First-principles data

Cd2Mg2CsP3 (R-3m, rhombohedral); MACE-MPA-0 (machine-learned potential); shear modulus (Hill average) 20.29 GPa; Young's modulus (Hill average) 51.45 GPa; elastic constant C11 78.20 GPa; elastic constant C12 39.67 GPa; elastic constant C13 13.80 GPa; elastic constant C33 55.28 GPa
Sn5SrTe6 (C2/m, monoclinic); PET-OMat-S (machine-learned potential); shear modulus (Hill average) 18.82 GPa; Young's modulus (Hill average) 48.15 GPa; Poisson's ratio (Hill average) 0.279; longitudinal speed of sound in a polycrystal 3.231 km/s; transverse speed of sound in a polycrystal 1.789 km/s; elastic Debye temperature 183.1 K
Zn6S3Se2Te (P3m1, trigonal); GGA-PBEsol; shear modulus (Hill average) 29.41 GPa; Young's modulus (Hill average) 76.93 GPa; elastic constant C11 108.0 GPa; elastic constant C12 49.05 GPa; elastic constant C13 39.31 GPa
Ni2PrSiGe (Cmcm, orthorhombic); PET-OMat-S (machine-learned potential) (remark: not the ground state); shear modulus (Hill average) 54.88 GPa; Young's modulus (Hill average) 142.4 GPa; Poisson's ratio (Hill average) 0.298; longitudinal speed of sound in a polycrystal 5.142 km/s; transverse speed of sound in a polycrystal 2.760 km/s; elastic Debye temperature 360.0 K
Zn2LaSb (P4/mmm, tetragonal); MACE-MPA-0 (machine-learned potential); shear modulus (Hill average) 25.33 GPa; Young's modulus (Hill average) 64.75 GPa; elastic constant C11 90.26 GPa; elastic constant C12 56.49 GPa; elastic constant C13 28.40 GPa; elastic constant C33 56.51 GPa
ScCdPd4 (F-43m); MACE-MPA-0 (machine-learned potential); shear modulus (Hill average) 42.60 GPa; Young's modulus (Hill average) 114.1 GPa; elastic constant C11 157.2 GPa; elastic constant C12 99.46 GPa; elastic constant C44 55.29 GPa; Poisson's ratio (Hill average) 0.340
HfSH2 (R3m); GGA-PBEsol; shear modulus (Hill average) 86.47 GPa; Young's modulus (Hill average) 212.9 GPa; elastic constant C11 268.3 GPa; elastic constant C12 81.63 GPa; elastic constant C13 47.11 GPa; elastic constant C33 299.1 GPa
BeLiP (P6_3/mmc, hexagonal); PET-OMat-S (machine-learned potential); shear modulus (Hill average) 39.31 GPa; Young's modulus (Hill average) 93.92 GPa; elastic constant C11 209.1 GPa; elastic constant C12 55.82 GPa; elastic constant C13 12.89 GPa; elastic constant C33 38.08 GPa